First-principles data

formula, space group, case, method, remark, result
tetragonal Ba2Ta5O9, P4/mmm, "point defect V(O)× (site 1 of 4), 32 atoms per supercell", DFT-r2SCAN, -, density of states N(E) averaged over approximately EF ± 0.4 eV 0.186 states/eV per atom
NiAs-type titanium monosulfide, -, "point defect Bi(Ti), 1 out of 18", DFT-PBEsol, -, density of states N(E) averaged over approximately EF ± 0.4 eV 0.612 states/eV per atom
Y3Cu2Zn4, C2/m, "(001) surface, 15.1 Å film", HSE12s, doubtful: it includes the strain energy of another functional's geometry, surface energy γ 1.00 J/m²
In4GaAs5, I-4, "(100) surface, 14.2 Å film", DFT-r2SCAN, -, surface energy γ 0.89 J/m²
orthorhombic ZrTa2MoS8, Pmm2, "point defect V(S)× (next to 1 Ta and 2 Zr), 24-atom supercell, referenced to the pure elements", rVV10, -, formation energy 2.42 eV
HfTiCo2Cu2Al2, P-4m2, "neutral Al-on-Cu antisite, 32-atom cell, from the pure elements", rev-vdW-DF2, doubtful: it includes the strain energy of another functional's geometry, formation energy -0.04 eV
rhombohedral MgZn6Se7, R3m, "point defect V(Se)× (site 2 of 7), 42-atom supercell, referenced to the pure elements", DFT-PBEsol, -, formation energy 3.48 eV
Sc4Cr2MnReC2Si4, P1, -, DFT-PBEsol, -, crystallographic density Dx 5.544 g/cm3; average nearest-neighbor distance 2.135 Å; unit-cell parameter a 5.455 Å; lattice constant b 5.878 Å; unit-cell edge length c 7.060 Å; average nearest-neighbor distance for manganese atoms 1.827 Å